At the ωB97M-V/SMD//B3LYP-D4 level, the aqueous cleavage of the Si-N bond of Si(NH2)2(OH)-NHSiH3 (a cluster model of silicon nitride) by OH⁻ with N(CH3)4⁺ (3 further explicit waters, etchant at 1 mol/L, its parts already together, associative path) (remark: this method missed its lab check) shows a ΔEel(separated reactants → reactant complex) of -75.4 kJ/mol, an electronic energy change from the separated reactants to the first transition state (forming the Si-O bond) of -11.9 kJ/mol, an Eel(INT1, adduct) − Eel(separated reactants) of -65.0 kJ/mol, an electronic energy of TS2 (H transfer) relative to the separated reactants of -22.7 kJ/mol, a relative electronic energy of the second intermediate (adduct, separated reactants set to zero) of -35.1 kJ/mol and a third-step (Si–N bond scission) transition-state electronic energy relative to the reactants at infinite separation of -28.0 kJ/mol. According to ωB97M-V/SMD//B3LYP-D4, the oxidation of the Si-Si bond in the silicon cluster model Si(SiH3)2(OH)-SiH3 by aqueous H2O2/HCl (3 extra waters included explicitly, relative to the preassociated etchant at 1 M, multistep oxidation path) (remark: this method missed its lab check) has a ΔEel(separated reactants → reactant complex) of -38.2 kJ/mol, a ΔE_elec of TS1 (Si–O formation, H transfer) vs. separated reactants of 49.4 kJ/mol, an electronic energy of INT (adduct) relative to infinitely separated reactants of 35.9 kJ/mol, an electronic energy of the second transition state relative to the separated reactants (Si-O forms, Si-Si breaks, O-O breaks and 2 H transfers) of 55.4 kJ/mol and an Eel(product complex) − Eel(separated reactants) of -575.7 kJ/mol. According to ωB97M-V/SMD//B3LYP-D4, water attack on cluster-modeled SiO2 (SiF3-OSi(OH)2F) with Si-O bond rupture in aqueous solution (associative route in pure H₂O, 3 explicit waters in addition to the reactants) (remark: this method missed its lab check) has a ΔEel(separated reactants → reactant complex) of -49.9 kJ/mol, an electronic energy change from the separated reactants to the first transition state (forming the Si-O bond) of -49.5 kJ/mol, an Eel(INT1, adduct) − Eel(separated reactants) of -65.9 kJ/mol, an electronic energy of TS2 (H transfer) relative to the separated reactants of -49.9 kJ/mol, a relative electronic energy of the second intermediate (adduct, separated reactants set to zero) of -67.9 kJ/mol and a TS3 electronic energy (H transfer, vs. free reactants) of -36.6 kJ/mol. At the ωB97M-V/SMD//B3LYP-D4 level, the attack of H3PO4(aq) that breaks the Si–N bond of Si(OH)F2-NHSiH3 (a cluster representing silicon nitride) (explicit solvation by 3 further H2O, 1 mol dm⁻³ etchant, by an associative mechanism) (remark: this method missed its lab check) shows a ΔEel(separated reactants → reactant complex) of -44.3 kJ/mol, an electronic energy change from the separated reactants to the first transition state (forming the Si-O bond) of -40.5 kJ/mol, an Eel(INT1, adduct) − Eel(separated reactants) of -57.2 kJ/mol, an electronic energy of TS2 (H transfer) relative to the separated reactants of -42.3 kJ/mol, a relative electronic energy of the second intermediate (adduct, separated reactants set to zero) of -77.2 kJ/mol and an Eel(product complex) − Eel(separated reactants) of -98.1 kJ/mol. According to ωB97M-V/SMD//B3LYP-D4, aqueous-phase Si–N bond cleavage by H2O in the silicon nitride model cluster Si(NH2)2F-NH2 (associative route in pure H₂O, 3 explicit waters in addition to the reactants) (remark: this method missed its lab check) has a ΔEel(separated reactants → reactant complex) of -35.9 kJ/mol, an electronic energy change from the separated reactants to the first transition state (forming the Si-O bond) of -18.4 kJ/mol, an Eel(INT1, adduct) − Eel(separated reactants) of -22.1 kJ/mol, an electronic energy of TS2 (3 H transfers) relative to the separated reactants of 10.5 kJ/mol, a relative electronic energy of the second intermediate (adduct, separated reactants set to zero) of -90.8 kJ/mol and a third-step (Si–N bond scission) transition-state electronic energy relative to the reactants at infinite separation of -63.9 kJ/mol. At the ωB97M-V/SMD//B3LYP-D4 level, the aqueous-phase hydrolysis of the Si-O linkage by H3O⁺ in the Si(CH3)(OH)2-OSi(OH)3 cluster representing a low-κ organosilicate dielectric (explicit solvation by 3 further H2O, 1 mol dm⁻³ etchant, by an associative mechanism) (remark: this method missed its lab check; probably too high, as the hydronium must stay beside the bond) shows a ΔEel(separated reactants → reactant complex) of -56.1 kJ/mol, a ΔE_elec of TS1 (Si–O formation, H transfer) vs. separated reactants of 22.3 kJ/mol, an electronic energy of INT (adduct) relative to infinitely separated reactants of 17.8 kJ/mol, an electronic energy of the second transition state (Si–O bond breaking with hydrogen transfer) with respect to the isolated reactants of 23.6 kJ/mol and an Eel(product complex) − Eel(separated reactants) of -31.3 kJ/mol. At the ωB97M-V/SMD//B3LYP-D4 level, the aqueous cleavage of the Si-N bond of Si(OH)3-NH2 (a cluster model of silicon nitride) by water (helped by acetic acid) (3 further explicit waters, etchant at 1 mol/L, associative path) (remark: this method missed its lab check) shows a ΔEel(separated reactants → reactant complex) of -57.1 kJ/mol, a ΔE_elec of TS1 (Si–O formation, H transfer) vs. separated reactants of -49.5 kJ/mol, an electronic energy of INT (adduct) relative to infinitely separated reactants of -83.3 kJ/mol, a relative electronic energy of TS2 (Si-N scission, separated reactants as zero) of -60.9 kJ/mol and an Eel(product complex) − Eel(separated reactants) of -120.5 kJ/mol. At the ωB97M-V/SMD//B3LYP-D4 level, the aqueous cleavage of the Si-O bond of Si(OH)2-O in the ring Si(OH)2O(SiH2O)4 (a cluster model of SiO2) by F⁻ (explicit solvation by 3 further H2O, 1 mol dm⁻³ etchant, by an associative mechanism) (remark: this method missed its lab check) shows a ΔEel(separated reactants → reactant complex) of -69.1 kJ/mol, an electronic energy change from the separated reactants to the first transition state (forming the Si-F bond) of -59.0 kJ/mol, an electronic energy of INT (adduct) relative to infinitely separated reactants of -71.6 kJ/mol, a relative electronic energy of TS2 (Si-O scission, separated reactants as zero) of -27.1 kJ/mol and an Eel(product complex) − Eel(separated reactants) of -53.8 kJ/mol. At the ωB97M-V/SMD//B3LYP-D4 level, the aqueous cleavage of the Al-O bond of [Al(OH)3-OSi(OH)3]⁻ (a cluster model of a silicate of Al) by HF with H3O⁺ (pathway with the new ligand coordinating to the metal first, 3 additional explicit waters, preformed etchant complex at 1 mol/L) (remark: this method missed its lab check; includes the metal's uptake of water; the metal may hold too few waters; forms with a further bridge, which can be much lower, were left out) shows a ΔEel(separated reactants → reactant complex) of -122.6 kJ/mol, an electronic energy change from the separated reactants to the first transition state (forming the Al-F bond) of -92.2 kJ/mol, an Eel(INT1, bond intact, new non-water group on the metal) − Eel(separated reactants) of -157.0 kJ/mol, an electronic energy of TS2 (H transfer) relative to the separated reactants of -126.0 kJ/mol, an Eel(INT2) − Eel(separated reactants) with the bond intact and a new non-H2O ligand on the metal of -132.8 kJ/mol and a third-step (Al–O bond scission) transition-state electronic energy relative to the reactants at infinite separation of -127.6 kJ/mol. According to ωB97M-V/SMD//B3LYP-D4, the aqueous cleavage of the In-O bond of In(OH)2(H2O)-OSi(OH)3 (a cluster model of a silicate of In) by water (extra explicit H2O: 3, medium: pure water, reaction: hydrolysis) (remark: this method missed its lab check; includes the metal's uptake of water; the metal may hold too few waters; forms with a further bridge, which can be much lower, were left out) has a ΔEel(separated reactants → reactant complex) of -91.5 kJ/mol, an electronic barrier to In–O bond scission measured from the separated reactants of -61.9 kJ/mol and an Eel(product complex) − Eel(separated reactants) of -74.5 kJ/mol. According to ωB97M-V/SMD//B3LYP-D4, the aqueous cleavage of the Ge-O bond of Ge(OH)3-OSiH3 (a cluster model of SiGe's oxide) by acetic acid (3 further explicit waters, etchant at 1 mol/L, associative path) (remark: this method missed its lab check) has a ΔEel(separated reactants → reactant complex) of -47.5 kJ/mol, a ΔE_elec of TS1 (Ge–O formation, H transfer) vs. separated reactants of -20.5 kJ/mol, an Eel(INT1, adduct) − Eel(separated reactants) of -38.1 kJ/mol, an electronic energy of TS2 (H transfer) relative to the separated reactants of -5.1 kJ/mol, a relative electronic energy of the second intermediate (adduct, separated reactants set to zero) of -22.3 kJ/mol and a third-step (Ge–O bond scission) transition-state electronic energy relative to the reactants at infinite separation of -17.9 kJ/mol. According to ωB97M-V/SMD//B3LYP-D4, hydrolysis of Si(NH2)3–N(CH3)2 (a cluster mimicking SiCN) at the Si–N bond promoted by H3PO4(aq) (explicit solvation by 3 further H2O, 1 mol dm⁻³ etchant, by an associative mechanism) (remark: this method missed its lab check) has a ΔEel(separated reactants → reactant complex) of -106.7 kJ/mol, a ΔE_elec of TS1 (Si–O formation, H transfer) vs. separated reactants of -83.8 kJ/mol, an Eel(INT1, adduct) − Eel(separated reactants) of -183.4 kJ/mol, an electronic energy of TS2 (2 H transfers) relative to the separated reactants of -147.5 kJ/mol, a relative electronic energy of the second intermediate (adduct, separated reactants set to zero) of -173.1 kJ/mol and an electronic energy of the third transition state relative to the separated reactants (Si-O forms and H transfer) of -135.5 kJ/mol. According to ωB97M-V/SMD//B3LYP-D4, the aqueous-phase reaction of H2O with Si(SiH3)(OH)F-SiH3 (Si cluster model) that breaks the Si-Si bond (associative route in pure H₂O, 3 explicit waters in addition to the reactants) (remark: this method missed its lab check) has a ΔEel(separated reactants → reactant complex) of -34.2 kJ/mol, an electronic energy ΔE of transition state 1 (2 hydrogen transfers and Si–O bond formation) referenced to the free reactants of 14.3 kJ/mol, an electronic energy of INT (adduct) relative to infinitely separated reactants of 4.0 kJ/mol, an electronic energy of the second transition state relative to the separated reactants (Si-Si breaks and 3 H transfers) of 36.5 kJ/mol and an Eel(product complex) − Eel(separated reactants) of -142.9 kJ/mol. According to ωB97M-V/SMD//B3LYP-D4, the aqueous cleavage of the Si-C bond of SiF-CH2 at a corner of the cage Si4(CH2)6, whose other corners bear H (a cluster model of SiC) by HF (3 further explicit waters, etchant at 1 mol/L, associative path) (remark: this method missed its lab check) has a ΔEel(separated reactants → reactant complex) of -23.0 kJ/mol, an electronic energy of INT (adduct) relative to infinitely separated reactants of 74.0 kJ/mol, an electronic energy at the second saddle point (breaking Si···C bond, 2 transfers of H) with the separated reactants taken as zero of 127.8 kJ/mol and an Eel(product complex) − Eel(separated reactants) of -104.9 kJ/mol. According to ωB97M-V/SMD//B3LYP-D4, the aqueous cleavage of the Zn-O bond of Zn(OH)(H2O)2-OSn(OH)3 (a cluster model of an oxide of In, Ga, Zn or Sn, such as IGZO or ITO) by H2O2 (keeping its O-O bond) (3 additional explicit water molecules, 1 M etchant, pathway in which the metal first binds the incoming group) (remark: this method missed its lab check; includes the metal's uptake of water; the metal may hold too few waters; forms with a further bridge, which can be much lower, were left out) has a ΔEel(separated reactants → reactant complex) of -144.5 kJ/mol, an electronic energy change from the separated reactants to the first transition state (forming the Zn-O bond) of -119.2 kJ/mol, an electronic energy, with respect to the isolated reactants, of the intermediate with the bond unbroken and a new group other than H2O bound to the metal centre of -128.1 kJ/mol, an electronic energy of the second transition state relative to the separated reactants (2 Zn-O bonds break) of -122.7 kJ/mol and an Eel(product complex) − Eel(separated reactants) of -121.9 kJ/mol. According to ωB97M-V/SMD//B3LYP-D4, the aqueous Si(OH)3-OSi(OH)3 + HF2⁻ reaction (Si–O cleavage, SiO2 cluster model) (explicit solvation by 4 further H2O, 1 mol dm⁻³ etchant, by an associative mechanism) (remark: this method missed its lab check) has a ΔEel(separated reactants → reactant complex) of -79.7 kJ/mol, an electronic energy change from the separated reactants to the first transition state (forming the Si-F bond) of -46.8 kJ/mol, an electronic energy of INT (adduct) relative to infinitely separated reactants of -71.0 kJ/mol, an electronic energy of the second transition state (Si–O bond breaking with hydrogen transfer) with respect to the isolated reactants of -56.1 kJ/mol and an Eel(product complex) − Eel(separated reactants) of -87.5 kJ/mol. At the ωB97M-V/SMD//B3LYP-D4 level, the aqueous cleavage of the Si-C bond of Si(OH)2F-CH3 (a cluster model of a low-k organosilicate) by water (3 further explicit waters, in pure water, direct path with no adduct) (remark: this method missed its lab check) shows a ΔEel(separated reactants → reactant complex) of -37.9 kJ/mol, an electronic energy of the transition state relative to the separated reactants (Si-O forms, Si-C breaks and 3 H transfers) of 131.1 kJ/mol and an Eel(product complex) − Eel(separated reactants) of -116.7 kJ/mol. According to ωB97M-V/SMD//B3LYP-D4, the Si-Si bond-breaking attack of H2F3⁻(aq) on the Si(SiH3)F2-SiH3 cluster model of silicon (explicit solvation by 3 further H2O, 1 mol dm⁻³ etchant, by an associative mechanism) (remark: this method missed its lab check) has a ΔEel(separated reactants → reactant complex) of -45.5 kJ/mol, an Eel(INT1, adduct) − Eel(separated reactants) of -65.8 kJ/mol, a relative electronic energy of the second intermediate (bond cleaved, new group at the center, separated reactants set to zero) of -7.9 kJ/mol, an electronic energy of the third transition state relative to the separated reactants (Si-F forms and 3 H transfers) of 6.5 kJ/mol and an Eel(product complex) − Eel(separated reactants) of -200.5 kJ/mol. At the ωB97M-V/SMD//B3LYP-D4 level, Ge–Si bond cleavage by aqueous OH⁻ in Ge(OSiH3)2(SiH3)-SiH3 (a cluster model of SiGe beneath its native oxide) (explicit solvation by 3 further H2O, 1 mol dm⁻³ etchant, by an associative mechanism) (remark: this method missed its lab check) shows a ΔEel(separated reactants → reactant complex) of -39.3 kJ/mol, a ΔE_elec of TS1 (Ge–O formation, H transfer) vs. separated reactants of -37.1 kJ/mol, an Eel(INT1, adduct) − Eel(separated reactants) of -83.1 kJ/mol, a relative electronic energy of the second intermediate (bond cleaved, new group at the center, separated reactants set to zero) of -1.5 kJ/mol, a TS3 electronic energy (H transfer, vs. free reactants) of 16.9 kJ/mol and an Eel(product complex) − Eel(separated reactants) of -87.2 kJ/mol. According to ωB97M-V/SMD//B3LYP-D4, H3PO4-assisted hydrolysis of the Si–O bond in Si(OH)3-OTi(OH)3 (titanium silicate cluster model) in aqueous solution (explicit solvation by 3 further H2O, 1 mol dm⁻³ etchant, by an associative mechanism) (remark: this method missed its lab check; includes the metal's uptake of water; the metal may hold too few waters; forms with a further bridge, which can be much lower, were left out) has a ΔEel(separated reactants → reactant complex) of -63.9 kJ/mol, an electronic energy change from the separated reactants to the first transition state (forming the Si-O bond) of -24.4 kJ/mol, an Eel(INT1, adduct) − Eel(separated reactants) of -27.3 kJ/mol, an electronic energy of TS2 (H transfer) relative to the separated reactants of 3.4 kJ/mol, a relative electronic energy of the second intermediate (adduct, separated reactants set to zero) of -9.3 kJ/mol and a ΔEel(TS3, Si–O cleavage + H transfer) vs. separated reactants of 9.7 kJ/mol. At the ωB97M-V/SMD//B3LYP-D4 level, Si–O bond cleavage in Si(OSiH3)F2-OSiH3 (SiO2 cluster model) by acetic acid in aqueous solution (explicit solvation by 3 further H2O, 1 mol dm⁻³ etchant, by an associative mechanism) (remark: this method missed its lab check) shows a ΔEel(separated reactants → reactant complex) of -35.8 kJ/mol, an electronic energy change from the separated reactants to the first transition state (forming the Si-O bond) of -25.3 kJ/mol, an electronic energy of INT (adduct) relative to infinitely separated reactants of -29.0 kJ/mol, an electronic energy at the second saddle point (breaking Si···O bond, 2 transfers of H) with the separated reactants taken as zero of 11.9 kJ/mol and an Eel(product complex) − Eel(separated reactants) of -6.9 kJ/mol. At the ωB97M-V/SMD//B3LYP-D4 level, Sc(OH)2(H2O)–NHSc(OH)2(H2O) + H3O⁺(aq) (Sc–N acid hydrolysis, ScN cluster model) (3 additional explicit water molecules, 1 M etchant, hydrolysis) (remark: this method missed its lab check; includes the metal's uptake of water; the metal may hold too few waters; forms with a further bridge, which can be much lower, were left out) shows a ΔEel(separated reactants → reactant complex) of -196.5 kJ/mol, an electronic energy of the transition state relative to the separated reactants (Sc-N breaks and H transfer) of -144.6 kJ/mol and an Eel(product complex) − Eel(separated reactants) of -237.0 kJ/mol. According to ωB97M-V/SMD//B3LYP-D4, the aqueous cleavage of the Si-O bond of Si(OH)F2-OSiH3 (a cluster model of SiO2) by HF2⁻ (no further explicit waters, etchant at 1 mol/L, associative path) (remark: this method missed its lab check; with so few waters the separated reactants lie too high, so the etchant seems too reactive) has a ΔEel(separated reactants → reactant complex) of -45.0 kJ/mol, an electronic energy change from the separated reactants to the first transition state (forming the Si-F bond) of -43.8 kJ/mol, an electronic energy of INT (adduct) relative to infinitely separated reactants of -76.0 kJ/mol, an electronic energy of the second transition state (Si–O bond breaking with hydrogen transfer) with respect to the isolated reactants of -27.4 kJ/mol and an Eel(product complex) − Eel(separated reactants) of -93.7 kJ/mol. At the ωB97M-V/SMD//B3LYP-D4 level, the aqueous GeH3-H + H2O reaction (Ge-H cleavage) (neat H₂O, direct path not via an adduct, 3 added explicit H₂O) (remark: this method missed its lab check) shows a ΔEel(separated reactants → reactant complex) of -12.9 kJ/mol, an electronic energy of the transition state relative to the separated reactants (Ge-O forms, Ge-H breaks and 4 H transfers) of 155.4 kJ/mol and an Eel(product complex) − Eel(separated reactants) of 5.9 kJ/mol. At the ωB97M-V/SMD//B3LYP-D4 level, the aqueous cleavage of the Ge-S bond of Ge(OH)3-SGeH3 (a cluster model of sulfur-passivated germanium) by water (associative route in pure H₂O, 3 explicit waters in addition to the reactants) (remark: this method missed its lab check) shows a ΔEel(separated reactants → reactant complex) of -41.2 kJ/mol, an electronic energy ΔE of transition state 1 (2 hydrogen transfers and Ge–O bond formation) referenced to the free reactants of 18.1 kJ/mol, an electronic energy of INT (adduct) relative to infinitely separated reactants of 8.7 kJ/mol, a relative electronic energy of TS2 (Ge-S scission, separated reactants as zero) of 26.1 kJ/mol and an Eel(product complex) − Eel(separated reactants) of -12.7 kJ/mol. At the ωB97M-V/SMD//B3LYP-D4 level, the reaction of Si(OH)3-NHSiH3 (Si3N4 cluster model) with two HF in water to break the Si–N bond (3 additional explicit water molecules, 1 M preassociated etchant, associative pathway) (remark: this method missed its lab check) shows a ΔEel(separated reactants → reactant complex) of -41.2 kJ/mol, a ΔE_elec of TS1 (Si–F formation, H transfer) vs. separated reactants of -37.6 kJ/mol, an electronic energy of INT (adduct) relative to infinitely separated reactants of -91.0 kJ/mol, a relative electronic energy of TS2 (Si-N scission, separated reactants as zero) of -72.2 kJ/mol and an Eel(product complex) − Eel(separated reactants) of -139.1 kJ/mol. According to ωB97M-V/SMD//B3LYP-D4, the aqueous oxidation of the Si-Si bond of Si(GeH3)2(OH)-SiH3 (a cluster model of SiGe) by H2O2 (3 further explicit waters, etchant at 1 mol/L, multistep oxidation) (remark: this method missed its lab check) has a ΔEel(separated reactants → reactant complex) of -36.9 kJ/mol, a ΔE_elec of TS1 (Si–O formation, H transfer) vs. separated reactants of 22.6 kJ/mol, an electronic energy of INT (adduct) relative to infinitely separated reactants of 17.2 kJ/mol, an electronic energy of the second transition state relative to the separated reactants (Si-O forms, Si-Si breaks, O-O breaks and H transfer) of 53.6 kJ/mol and an Eel(product complex) − Eel(separated reactants) of -562.5 kJ/mol. At the ωB97M-V/SMD//B3LYP-D4 level, the aqueous oxidation of the Si-Si bond of SiH-Si under the dimer of a nine-atom cage cut from Si(100) and capped with H (a cluster model of silicon) by H2O2 (stepwise oxidative pathway, 1 M etchant, 3 added explicit waters) (remark: this method missed its lab check) shows a ΔEel(separated reactants → reactant complex) of -24.5 kJ/mol, an electronic energy ΔE of transition state 1 (2 hydrogen transfers and Si–O bond formation) referenced to the free reactants of 47.9 kJ/mol, an electronic energy of the intermediate relative to the separated reactants (with the bond whole) of 46.0 kJ/mol, an electronic energy of the second transition state relative to the separated reactants (Si-O forms, Si-Si breaks, O-O breaks and 2 H transfers) of 82.4 kJ/mol and an Eel(product complex) − Eel(separated reactants) of -508.0 kJ/mol. According to ωB97M-V/SMD//B3LYP-D4, the aqueous cleavage of the Si-O bond of Si(CH3)3-OSi(OH)3 (a cluster model of a silylated oxide or low-k film) by HF with H3PO4 (3 further explicit waters, etchant at 1 mol/L, its parts already together, direct path with no adduct) (remark: this method missed its lab check) has a ΔEel(separated reactants → reactant complex) of -55.8 kJ/mol, an electronic energy of the transition state relative to the separated reactants (Si-F forms, Si-O breaks and 2 H transfers) of 30.3 kJ/mol and an Eel(product complex) − Eel(separated reactants) of -55.1 kJ/mol. At the ωB97M-V/SMD//B3LYP-D4 level, the aqueous cleavage of the Si-H bond of Si(OSiH3)3-H (a cluster model of silicon's native oxide) by water (helped by F⁻) (3 further explicit waters, etchant at 1 mol/L, associative path) (remark: this method missed its lab check) shows a ΔEel(separated reactants → reactant complex) of -28.8 kJ/mol, a ΔE_elec of TS1 (Si–O formation, H transfer) vs. separated reactants of 7.3 kJ/mol, an electronic energy of INT (adduct) relative to infinitely separated reactants of -12.0 kJ/mol, a TS2 electronic energy referenced to the free reactants (Si-H bond-breaking and H-transfer step) of 23.1 kJ/mol and an Eel(product complex) − Eel(separated reactants) of -108.6 kJ/mol. According to ωB97M-V/SMD//B3LYP-D4, the aqueous cleavage of the Ge-O bond of Ge(OH)3-OGeH3 (a cluster model of GeO2) by H3PO4 (3 further explicit waters, etchant at 1 mol/L, associative path) (remark: this method missed its lab check) has a ΔEel(separated reactants → reactant complex) of -54.0 kJ/mol, an electronic energy change from the separated reactants to the first transition state (forming the Ge-O bond) of -45.5 kJ/mol, an Eel(INT1, adduct) − Eel(separated reactants) of -51.4 kJ/mol, an electronic energy of TS2 (H transfer) relative to the separated reactants of -43.3 kJ/mol, a relative electronic energy of the second intermediate (adduct, separated reactants set to zero) of -53.9 kJ/mol and a third-step (Ge–O bond scission) transition-state electronic energy relative to the reactants at infinite separation of -47.4 kJ/mol. According to ωB97M-V/SMD//B3LYP-D4, the aqueous-phase reaction of H2O with Si(OH)3-SiH3 (Si cluster model) that breaks the Si-Si bond (1 further explicit water, in pure water, associative path) (remark: this method missed its lab check) has a ΔEel(separated reactants → reactant complex) of -33.0 kJ/mol, an electronic energy change from the separated reactants to the first transition state (forming the Si-O bond) of 20.6 kJ/mol, an Eel(INT1, adduct) − Eel(separated reactants) of 18.4 kJ/mol, an electronic energy of the second transition state relative to the separated reactants (Si-Si breaks and H transfer) of 77.6 kJ/mol, a relative electronic energy of the second intermediate (bond cleaved, new group at the center, separated reactants set to zero) of 60.6 kJ/mol and a ΔE(TS3) vs. separated reactants (2 H transfers) of 76.3 kJ/mol.